| Compound | System | Method | Remark | H(298 K) − ΣH(free reactants, 298 K) [kJ/mol] |
|---|---|---|---|---|
| post-reaction complex of the ligand exchange MoCl5 + AlH(CH3)2 → MoHCl4 + Al(CH3)2Cl in the gas phase | doublet spin state | r2SCAN-D4//ωB97X-D3(BJ) | not checked against measurements | -181.6 |
| product complex of the gas-phase silylation Al(CH3CH(CH3)O)(CH3)2 + Si2H6 → Al(CH3CH(CH3)O)(SiH3)(CH3) + SiH3CH3 | singlet state | PW6B95-D3(BJ)//ωB97X-D3(BJ) | not checked against measurements | -30.6 |